First-principles data

Within rigid-ion Morse (force field), zinc-blende SrO is found to have a relative energy (rocksalt phase = 0) of 288.6 meV/atom.

TiN [P63/mmc] (started as P63/mmc) was studied in GFN1-xTB (tight binding) (remark: doubtful: it relaxed to a cell whose proportions differ from the given one's by over 8%), where its relative energy (rocksalt phase = 0) equals 165.4 meV/atom.

CaO [F-43m] was studied in MACE-MPA-0+D3(BJ) (machine-learned potential), where its relative energy (rocksalt phase = 0) equals 236.6 meV/atom.